Calculated properties

We ran HSE06 on Te substituting for As (next to 1 Al and 3 Ga) in Ga2Al4N3As3 (space group P3m1) (1 in 9) and found that its DOS within ~0.4 eV of EF is 0.090 states/eV per atom.